Computed values

crystal & space group & experiment & method & enthalpy of formation [eV per atom] \\
\hline
CrSi & Pm-3m & CrSi (P213): formation enthalpy -15 kcal/mol (298 K) & DFT (LDA) & -0.11 \\